Computed values

tetragonal Br2Fe2O5Sr3 (space group I4/mmm) was studied in r2SCAN+U+rVV10 shifted to the HSE06 gap, where its n(0) equals 2.02, its high-frequency dielectric constant ε∞ equals 4.07, its refractive index n (λ = 589 nm) equals 2.08, its Δn(λ → ∞) equals 0.023, its birefringence Δn at 589 nm equals 0.033 and its Vd equals 21.
tetragonal ClI4Pa (space group I4/m) was studied in r2SCAN+rVV10 shifted to the HSE06 gap, where its n(0) equals 2.20, its high-frequency dielectric constant ε∞ equals 4.84, its refractive index n (λ = 589 nm) equals 2.44, its Δn(λ → ∞) equals 0.336, its birefringence Δn at 589 nm equals 0.472 and its lowest photon energy with direct absorption coefficient α_dir ≥ 1 μm⁻¹ equals 2.52 eV.
tetragonal KMgP (space group P4/nmm) was studied in r2SCAN shifted to the HSE06 gap, where its n(0) equals 2.40, its high-frequency dielectric constant ε∞ equals 5.78, its refractive index n (λ = 589 nm) equals 2.64, its Δn(λ → ∞) equals 0.034, its birefringence Δn at 589 nm equals 0.054 and its lowest photon energy with direct absorption coefficient α_dir ≥ 1 μm⁻¹ equals 2.58 eV.
Within r2SCAN shifted to the HSE06 gap+SOC, magnetoplumbite-type Al12O19Pb is found to have a n(0) of 1.83, a high-frequency dielectric constant ε∞ of 3.33, a refractive index n (λ = 589 nm) of 1.85, a Δn(λ → ∞) of 0.025, a birefringence Δn at 589 nm of 0.030 and a Vd of 43.
SrLaMgRuO6 (space group Pc) was studied in r2SCAN shifted to the HSE06 gap, where its n(0) equals 2.27, its high-frequency dielectric constant ε∞ equals 5.14, its refractive index n (λ = 589 nm) equals 2.42, its Δn(λ → ∞) equals 0.020, its birefringence Δn at 589 nm equals 0.035 and its Vd equals 7.6.
triclinic C12H33F12N6NaO12Si2 (space group P-1) was studied in r2SCAN+rVV10 shifted to the HSE06 gap, where its n(0) equals 1.52, its high-frequency dielectric constant ε∞ equals 2.31, its refractive index n (λ = 589 nm) equals 1.53, its Δn(λ → ∞) equals 0.068, its birefringence Δn at 589 nm equals 0.071 and its Vd equals 76.
Within r2SCAN+rVV10 shifted to the HSE06 gap, monoclinic Mg3SSe2 (space group Cc) is found to have a n(0) of 2.05, a high-frequency dielectric constant ε∞ of 4.22, a refractive index n (λ = 589 nm) of 2.13, a Δn(λ → ∞) of 0.000, a birefringence Δn at 589 nm of 0.000 and a Vd of 20.
KGdGeSe4 (space group P21) was studied in r2SCAN+rVV10 shifted to the HSE06 gap, where its n(0) equals 2.41, its high-frequency dielectric constant ε∞ equals 5.81, its refractive index n (λ = 589 nm) equals 2.59, its Δn(λ → ∞) equals 0.143, its birefringence Δn at 589 nm equals 0.202 and its lowest photon energy with direct absorption coefficient α_dir ≥ 1 μm⁻¹ equals 2.75 eV.